## InGaTe (R-3m)
r2SCAN+rVV10 results
magnetization M: 0.00 μB per atom

## SrB6 (Pm-3m)
DFT (r2SCAN) results
magnetization M: 0.00 μB per atom

## A15 V3Pd
DFT (r2SCAN) results
magnetization M: 0.00 μB per atom

## K2Nb3Se6 (Amm2)
DFT (r2SCAN) results
magnetization M: 0.00 μB per atom

## MnIrO4 (I41md)
r2SCAN+rVV10 results
magnetization M: 0.00 μB per atom

## KLi16Tl15Zn16S32 (P1)
DFT (r2SCAN) results
magnetization M: 0.00 μB per atom

## YMoB3 (P21/m)
DFT (r2SCAN) results
magnetization M: 0.00 μB per atom

## Ti16C5N3 (Cm)
DFT (r2SCAN) results
magnetization M: 0.00 μB per atom

## Al2Si2O7 (C2/c)
hybrid DFT (HSE06) results
magnetization M: 0.00 μB per atom

## TiRe3 (P4/mmm)
DFT (r2SCAN) results
magnetization M: 0.00 μB per atom

## Cu16Zn8Ge7SiS32 (P-42m)
r2SCANh results
magnetization M: 0.00 μB per atom

## PbMg8Hg8Zn15Se32 (P-4)
HSEsol results
magnetization M: 0.00 μB per atom

## Bi2In4Te9 (P21/m)
HSE06+D3 results
magnetization M: 0.00 μB per atom

## Sc6Mg3O (R-3m)
DFT (r2SCAN) results
remark: the magnetic order is undecided
magnetization M: 0.44 μB per atom

## Y7RhV8O32 (I-4)
r2SCANh results
remark: the magnetic order is undecided
magnetization M: 0.08 μB per atom

## FeSb2Se4 (C2/m)
r2SCAN+rVV10 results
magnetization M: 0.00 μB per atom